formula & symmetry & case & method & remark & result \\
\hline
Sc$_{6}$Al$_{2}$CN & Fm$\bar{3}$m & - & PET-OMAD-S (machine-learned potential) & without LO-TO splitting & top optical phonon 535 cm-1 \\
NiAu$_{2}$CuSn$_{2}$ & Immm & under uniaxial strain of +2.25% in the [001] direction & WC & - & density of states within about 0.2 eV of the Fermi level 0.430 states/eV per atom \\